Simulation summary

Crystal; Symmetry; System; Functional; Remark; ΔE relative to the Pmm2 ordered structure (57% unlike pairs) [meV atom⁻¹]
orthorhombic V2TiReS8; Pmm2; ordering with Pmm2 symmetry, 0% of pairs unlike; BEEF-vdW; doubtful: it includes the strain energy of another functional's geometry; 3.420
orthorhombic Mg3ZnSeS2Te; Fmm2; -; Hartree-Fock; doubtful: it includes the strain energy of another functional's geometry; -9.427